At the r2SCAN+rVV10//rev-vdW-DF2 level, SiHCl₃ adsorbed on a Co/Si-terminated CoSi(100) slab already carrying 1.3 iPr-amd per nm² (1.56 nm² cell, iPr-amd: N,N'-diisopropylacetamidinate) (remark: the same calculation in rev-vdW-DF2 missed its lab check on clean surfaces; the slab's lower magnetic state isn't used) shows an adsorption energy (negative if bound) of -0.58 eV.
According to r2SCAN meta-GGA, Au on Si's site in α-quartz SiO2 (space group P3221) (in its lowest form at each charge) (remark: the supercell may bias an open shell's anisotropy; not checked against measurements) has a slope of the formation energy with tensile biaxial strain in the (001) plane (charge +1, Fermi level at the valence band top) of -38 meV/%, a slope of the formation energy with tensile strain under uniaxial stress along [100] (charge +1, Fermi level at the valence band top, minimum over orientations) of -28 meV/% and a slope of the formation energy with tensile strain under uniaxial stress along [100] (charge +1, Fermi level at the valence band top, maximum over orientations) of 7 meV/%.
At the r2SCAN meta-GGA level, Mg on Sc's site next to Mg on Sc's site in cubic Sc2O3 (space group Ia-3) (charge 0, on the Sc site with 6 O at 2.08 to 2.16 Å and the Sc site with 6 O at 2.12 Å) (remark: such values missed their lab check) shows an initial-state O 1s binding-energy shift from the perfect crystal (one atom 1.0 Å from the defect's centre) of 2.13 eV, an initial-state O 1s binding-energy shift from the perfect crystal (one atom 1.9 Å from the defect's centre) of 2.31 eV, an initial-state O 1s binding-energy shift from the perfect crystal (mean over 2 atoms 2.5 Å from the defect's centre) of -0.40 eV, an initial-state O 1s binding-energy shift from the perfect crystal (one atom 2.8 Å from the defect's centre, the lower in value of 2 sorts there) of -0.19 eV, an initial-state O 1s binding-energy shift from the perfect crystal (one atom 2.8 Å from the defect's centre, the higher in value of 2 sorts there) of -0.13 eV and an initial-state O 1s binding-energy shift from the perfect crystal (one atom 2.9 Å from the defect's centre) of -0.34 eV.
According to PBE0-D3(BJ) on r2SCAN+rVV10 geometries, the reaction Al-N + H2 → Al-H + H-N of one molecule with one Al-N bond in amorphous Al3O3N (lowest found in a search over such bonds) (remark: barely checked against measurements; a learned potential made the glass; probably about 0.2 eV too low, to judge by coupled cluster on molecules; the search is unsure in glasses with a metal) has a transition-state energy (relative to the free gas and the empty glass) of 1.14 eV.
At the HSE06 hybrid DFT level, a C dangling bond (backed by three Si) with B in place of the C near the interface of Al2O3 on 4H-SiC(0001) (1.1 Å into the 4H-SiC from interface 2, the C face, (000-1), of 4H-SiC against Al2O3) (remark: one site in one model) shows a net spin moment (charge state -1) of 1 μB, a length of the B atom's shortest bond, to Si (charge state -1) of 1.917 Å, an intrinsic atomic orbital (IAO) charge of the B atom (charge state -1) of -0.91 e and a largest Hirshfeld spin of one atom, on B (charge state -1) of 0.43 μB.
At the r2SCAN meta-GGA level, the Y_Hf-C_O complex in baddeleyite-type HfO₂ (ground-state configuration in each charge state) (remark: not checked against measurements) shows a relaxation volume (charge +2, Fermi level at the valence band top) of 3.7 Å³ and a relaxation volume (charge +2, Fermi level at the conduction band bottom) of 5.4 Å³.
According to transition-state theory with Eckart tunneling on ωB97M-V//ωB97X-D3(BJ), the vapor-phase conversion of IrH(CO)₃ into IrH₂(CH₃O)(CO)₃ via CH₃OH oxidative addition (remark: this method missed its lab check on rates; may be far slower at low pressure) has a log10 of the rate constant in cm³ molecule⁻¹ s⁻¹ (100 °C, high-pressure limit) of -31.8, a log10 of the rate constant in cm³ molecule⁻¹ s⁻¹ (200 °C, high-pressure limit) of -28.3, a log10 of the rate constant in cm³ molecule⁻¹ s⁻¹ (300 °C, high-pressure limit) of -25.9 and a log10 of the rate constant in cm³ molecule⁻¹ s⁻¹ (400 °C, high-pressure limit) of -24.2.
According to DFT (PBEsol), the band of the bend of SiH bonded to three Si (2 modes per cell) at the reacting site before the step O-H* + O-HfCl3* → (O)2HfCl2* + HCl (earlier: HfCl4 binds at O-H and loses Cl as HCl) on Si(100)-(2×1), with one OH and one H on each dimer, and every OH on the same side of the row (1.2 nm² cell) (remark: not checked against measurements) has an infrared intensity (per cell, field normal to the surface) of 0.6 km/mol.
According to r2SCAN meta-GGA, a near-interface N vacancy complexed with 2 H atoms for Si₃N₄ on the polar faces of GaN (interface 1, GaN (0001) (Ga face)/amorphous Si₃N₄, d = 5.1 Å into the Si₃N₄) (remark: one site in one model; includes a wider rearrangement of the stack; the passivant doesn't stay bonded at the defect; not checked against measurements) has a passivation reaction energy (negative if exothermic) exchanging atoms with H2 molecules (Fermi level at mid-gap of GaN) of -0.85 eV.
According to DFT (PBEsol), C diffusion along the Σ9 (114)[1-10] symmetric tilt grain boundary in fcc Ir (remark: the same calculation in r2SCAN missed its lab check) has an energy of the substitutional C above the most stable state of C there of 1.53 eV and an energy of the interstitial C above the most stable state of C there of 0.00 eV.
According to r2SCAN meta-GGA, K_Ta in a-Ta₄N (averaged over the different sites) (remark: not checked against measurements; a learned potential made the glass) has a substitution energy (against bulk K and bulk Ta) of 5.27 eV.
According to HISS, an H interstitial near the Al₂SiO₅/GaN(0001) interface (2.8 Å into amorphous Al₂SiO₅ from interface 2, N face (0001̄) of GaN against Al₂SiO₅, bonded to 1 O at charge +1 and to 1 Al at charge -1) (remark: one site in one model; a metastable level in HSE06; its depth differs with its charge; the same calculation in HSE06 missed its lab check) has a transition level above valence band of GaN (0/-1) of 1.22 eV.
At the binary-encounter-Bethe (BEB) theory on G0W0 levels//ωB97X-D3(BJ) level, gaseous Ir(iPr-amd)(C2H4) (name: (N,N'-diisopropylacetamidinato)(ethylene)iridium) (remark: not checked against measurements) shows a peak total electron-impact ionization cross section of 43.7 Å² and an electron energy at the peak of the ionization cross section of 70 eV.
At the G0W0@ωB97X-D3(BJ)//ωB97X-D3(BJ) level, gaseous InMe2(tBu) (name: (tert-butyl)dimethylindium) (remark: not checked against measurements) shows a binding energy of occupied level 8 (counted from the highest, with levels of like energy grouped) of 14.9 eV, a binding energy of occupied level 9 (counted from the highest, with levels of like energy grouped) of 15.5 eV, a binding energy of occupied level 10 (counted from the highest, with levels of like energy grouped) of 17.7 eV, a binding energy of occupied level 11 (counted from the highest, with levels of like energy grouped) of 21.3 eV, a binding energy of occupied level 12 (counted from the highest, with levels of like energy grouped) of 22.1 eV and a binding energy of occupied level 13 (counted from the highest, with levels of like energy grouped) of 23.6 eV.
At the r2SCAN+rVV10 on rescaled r2SCAN geometries level, the point defect Nᵢ in CTa₂ (space group P3̄m1) (energetically preferred site, N with 6 Ta and 2 C neighbors, NH₃ as the N source, H₂ released) (remark: not checked against measurements) shows a solution energy (without zero-point energy) of -0.33 eV and a solution energy (with zero-point energy from r2SCAN) of -0.75 eV.
At the r2SCAN meta-GGA level, an In atom (bonded to 5 O; to 6 O without the defect; 3.04 Å from the defect) at interstitial H (charge +1; as a hydroxyl; nearest metals In at 2.5 Å, In at 2.6 Å, In at 2.7 Å, In at 2.8 Å and In at 3.0 Å) in amorphous In₂O₃ (remark: such values missed their lab check, which had only other elements; a learned potential made the glass) shows a quadrupole coupling C_Q of ¹¹⁵In of -127 MHz and a field-gradient asymmetry η of 0.81.